With HSE06 (relaxed in HSE06), we obtain for low-density a-InGaZnO4 containing one V_O, ρ = 5.53 g cm⁻³ (168-atom supercell, sample 2) (remark: a learned potential made the glass; not checked against measurements; the RPA puts such levels lower in energy) a transition level below conduction band (+2/0, between each charge's most stable site) of -0.08 eV.